[r2SCAN ΔSCF] 4H-SiC (P6_3mc, no. 186), H–P complex (H_{i}–P_{C}), 4H polytype, charge 0, on the C site with 4 Si at 1.89 Å, atom: Si with 1 H at 1.54 Å, 3 C at 1.87 to 1.88 Å and 1 P at 2.23 Å, 1.5 Å from the defect (remark: such values missed their lab check; the frozen core may make Si's shifts 10 to 20% too large): Si 2p binding energy shift with respect to the corresponding site in the pristine bulk = -0.52 eV, Si 2p XPS chemical shift vs. the mean of all silicon sites in the defect-free crystal = -0.50 eV, initial-state Si 2p binding-energy shift with respect to the corresponding site in the pristine crystal = -0.41 eV, final-state contribution to the Si 2p core-level shift relative to the same site in the perfect crystal = -0.11 eV
[rev-vdW-DF2//r2SCAN+rVV10] amorphous SiO2 slab with an areal density of 4.1 OH per nm², etch step (*O)2SiF(OH) + HF(g) + NH3(g) → (*O)SiF2(OH) + *OH + NH3(g) (HF breaking the Si-O back bond, with NH3 as the proton's relay), Si site with initial d(Si–F) = 1.59 Å and d(Si–O) = 1.59, 1.61, 1.63 Å, 1.45 nm² supercell (remark: not checked against measurements; a better way to the gas may need less; one patch of a glass that a learned potential made; one site of one small amorphous model; the reference surface relaxed to a lower form; the surface is metastable, as it has a lower form): E_des of the gaseous product = 0.76 eV
[DFT-r2SCAN] asymmetric 61.9° grain boundary (1 -5 5)/(-7 -1 1) (Σ17) in fcc Ir: largest interstitial void radius (void center to nearest nucleus) = 2.19 Å
[ωB97M-V/SMD//B3LYP-D4 with 12 explicit outer waters] the aqueous equilibrium [Zn(H2O)6]²⁺ + H2PO2⁻ ⇌ [Zn(H2PO2)(H2O)5]⁺ + H2O, ligand, in any protonation state: hypophosphite (remark: this method missed its lab check; the method's mean absolute error on like measurements is 1.8 log units): log₁₀ K_bind (25 °C) = 1.4, standard molar Gibbs energy of reaction at 25 °C = -8.1 kJ/mol
[vdW-DF2] AlCl3 adsorbate on the clean (10-10) surface of ruthenium, non-dissociative adsorption, θ = 1.09 nm⁻²: shortest Al-Ru bond length between adsorbate and surface = 2.54 Å
[HISS] O vacancy with 2 La in place of 2 Hf beside it near the interface of monoclinic HfO2(001) on amorphous SiO2, distance to interface 1 = 0.7 Å, in m-HfO2 (remark: one site in one model; one charge is only metastable; the same calculation in HSE06 missed its lab check): Fermi level above the monoclinic HfO2 VBM at which charge states -2 and -3 have equal formation energy = 6.64 eV
[DFT-HSE06] Rb2Au3Tl (Pmma), r2SCAN structure, axes a < b < c: product of bulk resistivity and electron mean free path for current along a, with constant mean free path = 65.5 ×10⁻¹⁶ Ω m², ρ₀λ product along b (constant mean free path approximation) = 121 ×10⁻¹⁶ Ω m², c-axis ρ₀λ figure of merit in the constant-mean-free-path approximation = 114 ×10⁻¹⁶ Ω m², resistivity scaling figure of merit ρλ (constant-λ approximation, from orientation-averaged σ) = 92.9 ×10⁻¹⁶ Ω m²
[DFT-r2SCAN] self-trapped holes (a peroxide at charge +2) in amorphous Ga2O3, on atoms within a few Å of an O site at the top of the valence band, originally bonded to Ga at 1.84 Å, Ga at 1.90 Å, Fermi level at the conduction band minimum, against the perfect film (remark: a learned potential made the glass; not checked against measurements, and a related check on crystals missed; one site in one model; includes a lasting rearrangement of the glass): defect formation energy, q = +2 = 4.29 eV